Calculated properties

hexagonal WC (P-6m2), substitutional In on the C site, rich limits from the elemental reference phases or the onset of spontaneous vacancy formation, neglecting secondary compound phases | RPBE on r2SCAN geometries (remark: not checked against measurements) | solution energy (W-rich, In from bulk In): 10.42 eV | solution energy (C-rich, In from bulk In): 10.83 eV
trigonal Al3Ni2 (P-3m1), N bound to the Al vacancy, lowest of the inequivalent Al sites, N coordinated by 4 Al, one Ni atom relocated from its own site to an Al site, vacancy formation included, N from NH3 releasing H2, removed Al referenced to the pure element | r2SCAN+rVV10 on rescaled r2SCAN geometries (remark: not checked against measurements) | solution energy (without zero-point energy): 3.89 eV | solution energy (with zero-point energy from r2SCAN): 3.46 eV
Ru atom inserted into amorphous GeSe, +3 charge state, Fermi level at the middle of the gap, averaged over supercells using the most stable site in each | DFT-r2SCAN (remark: not checked against measurements; a learned potential made the glass; charge or spin leaves the guest in some cells) | solution energy (against bulk Ru): 0.50 eV | solution energy (against a free Ru atom): -5.77 eV
an extra Ag atom in amorphous SiOCN with 11% H, charge +1, Fermi level at mid-gap, mean over cells' lowest sites | DFT-r2SCAN (remark: not checked against measurements; the glass is a bond-switching model) | solution energy (against bulk Ag): 1.98 eV | solution energy (against a free Ag atom): -0.89 eV
orthorhombic TiSi (Pnma), Os at an interstitial site | DFT-r2SCAN (remark: not checked against measurements) | solution energy (against bulk Os): 4.22 eV
an extra Ru atom in amorphous TiSi2O6, charge +2, Fermi level at mid-gap, mean over cells' lowest sites | r2SCAN+rVV10 on r2SCAN geometries (remark: not checked against measurements; a learned potential made the glass) | solution energy (against bulk Ru): 2.12 eV | solution energy (against a free Ru atom): -4.55 eV
RuSi (Pm-3m), interstitial Br, most stable site, Br taken from Br2 gas | RPBE on rescaled r2SCAN geometries (remark: not checked against measurements; the small cell strains the interstitial, raising its energy) | solution energy (without zero-point energy): 10.32 eV | solution energy (with zero-point energy from r2SCAN): 10.35 eV
hexagonal AlV2C (P63/mmc), substitutional Os on the C site | RPBE on r2SCAN geometries (remark: not checked against measurements) | solution energy (against bulk Os and diamond): 5.90 eV